When a (100)-oriented surface of orthorhombic ScIrGa in Pnma (film thickness 12.6 Å) is calculated with r²SCAN, the surface formation energy is 1.57 J/m². We ran GGA-PBEsol on a neutral Ge interstitial in Ge10SiC in Cm (36-atom cell) (remark: doubtful: the average over energy may be far from the value at the Fermi level itself, and can even change the other way) and found that its DOS near E_F (about ±0.4 eV) is 0.108 states/eV per atom. We ran HSE on a (101̄0) slab of Fe₃Sn (~9 Å thick) and found that its magnetic moment is 2.08 Bohr magnetons per atom. We ran HSE on a (112̄0)-oriented surface of trigonal LiRaFeF₆ in P312 (film thickness 8.0 Å) and found that its average nearest-neighbor distance is 1.949 Å, its slab thickness between the outermost nuclei is 7.263 Å and its minimum distance between any two atoms is 1.773 Å. When the (101) surface of Hf2PdH2 in I4/mmm (6.1 Å film) is calculated with HSE, the calculated band-gap energy is 0.00 eV. We ran HSEsol on a (010)-oriented surface of monoclinic CdSnAsSb in Cc (film thickness 17.9 Å) and found that its ionization potential is 5.07 eV. We ran HISS on a (112̄0)-oriented surface of rhombohedral ordered Hg₀.₂₅Zn₀.₇₅S₀.₇₅Se₀.₂₅ in R3m (film thickness 3.9 Å) and found that its calculated E_g (direct) is 3.561 eV. We ran r²SCAN on Mg substituting for Sn (next to 4 Si) in Si2GeSn in P1 (1 in 8) (remark: doubtful: it includes the strain energy of another functional's geometry) and found that its ΔE_sub is 1.04 eV. When the point defect Ag_{V} in L12 VPd₃ (1/8 substitution) is calculated with r2SCAN+D3(BJ)-ATM (remark: doubtful), the total magnetization of the cell is 9.086 μ_B. We ran r²SCAN on the point defect Re_{Pt} in L12 PtNi₃ in Pm3̄m (1/8 substitution) and found that its unit-cell parameter a is 3.617 Å, its average of the 12 shortest interatomic distances from the doping site is 2.524 Å and its volume change per atom is -0.459 %. We ran r²SCAN on a (110)-oriented surface of tetragonal La₂AgCu in P4/mmm (film thickness 7.9 Å) and found that its electron work function is 2.95 eV. When rhombohedral Sc₇CBr₁₂ in R3 is calculated with r2SCAN+SOC (remark: doubtful: a missing or small moment may come from starting with too little spin, or none), the DOS near E_F (about ±0.4 eV) is 0.388 states/eV per atom. We ran r²SCAN on a neutral Au interstitial in PdAu3Al in C2/m (30-atom cell, from the pure elements) and found that its formation energy is 2.47 eV. We ran r²SCAN on a (100)-oriented surface of orthorhombic ordered Ge₀.₅Si₀.₅C in Ama2 (film thickness 5.3 Å) and found that its electron affinity χ is 4.66 eV. We ran GGA-PBEsol on the point defect V_{Pt}× in tetragonal platinum(II) sulfide (PtS) in P4₂/mmc (biaxially strained by +1.5% in the (001) plane, cell of 32 atoms) and found that its mean outward displacement of first-shell atoms from the defect site is 0.008 Å and its maximum host-atom displacement is 0.138 Å. We ran r2SCAN+SOC on monoclinic Pd₈AgGa₂ in C2/m and found that its DOS near E_F (about ±0.4 eV) is 0.508 states/eV per atom. When a (001)-oriented surface of tetragonal La₅RuTe₄ in I4/m (film thickness 6.4 Å) is calculated with r²SCAN, the electron work function is 3.06 eV. We ran DFT-LDA on a (001)-oriented surface of monoclinic cesium ozonide (CsO₃) in P2₁/c (film thickness 7.7 Å) and found that its ionization potential is 4.01 eV. We ran HSE on trigonal CsCaSbCl₆ in P312 and found that its calculated largest energy gap near the Fermi level is 4.425 eV and its calculated occupied-unoccupied gap is 4.425 eV. When the (11-20) surface of FrZnAs in P-6m2 (8.5 Å film) is calculated with GGA-PBEsol, the electron affinity χ is 2.37 eV. We ran HSE on Y6In2N in Fm-3m (remark: doubtful: it includes the strain energy of another functional's geometry) and found that its ΔH_f is -0.74 eV atom⁻¹. When TiTaCo5Pt in Pmm2 is calculated with optB88-vdW, the DOS near E_F (about ±0.4 eV) is 1.040 states/eV per atom. When a 2D slab of orthorhombic GeSSe in Pmm2 (thickness of 3 layers) is calculated with MS1 (remark: doubtful), the electron affinity χ is 3.87 eV. We ran HSE on a (100)-oriented surface of orthorhombic RbAuS₂ in Cmcm (film thickness 5.7 Å) and found that its electron affinity χ is 2.52 eV. When a (112̄0)-oriented surface of rhombohedral ordered LaIn₀.₂₅Ga₀.₇₅ in R3̄m (film thickness 5.3 Å) is calculated with GGA-PBEsol (remark: doubtful: the cells may differ in a second way, such as a distortion that only some of them made, so their differences needn't come from the stated change), the surface formation energy is 0.89 J/m². We ran r²SCAN on orthorhombic CoCu in Pmma and found that its magnetic moment is 0.94 Bohr magnetons per atom. We ran rSCAN on the point defect Br_{Se} in tetragonal KLi₂SbSe₄ in I4̄2m (1/16 substitution) and found that its total magnetization of the cell is 0.999 μ_B and its largest on-site spin moment is 0.179 μ_B. We ran r²SCAN on the point defect v_{Ti}× (site 2 of 3) in orthorhombic ZrTi₆VN₄ in Amm2 (supercell of 24 atoms) and found that its mean outward displacement of first-shell atoms from the defect site is 0.032 Å and its maximum host-atom displacement is 0.135 Å. We ran PBE0 on the point defect Sc_{Y}× in trigonal YSc₂Al₃N₆ in P3̄m1 (supercell of 48 atoms) and found that its calculated largest energy gap near the Fermi level is 1.739 eV and its calculated occupied-unoccupied gap is 1.739 eV. We ran GGA-PBEsol on the point defect Nb_{Ti} in monoclinic TiGeO₄ in P2/c (1/4 substitution) and found that its calculated largest energy gap near the Fermi level is 2.383 eV and its calculated occupied-unoccupied gap is 0.000 eV. When a (010)-oriented surface of monoclinic Ca₂Cu₂Si in C2/c (film thickness 11.0 Å) is calculated with GGA-PBEsol, the DOS near E_F (about ±0.2 eV) is 0.461 states/eV per atom. When monoclinic ordered TaAs₀.₅P₀.₅ in Cm is calculated with GGA-PBEsol, the ΔH_f is -0.80 eV atom⁻¹.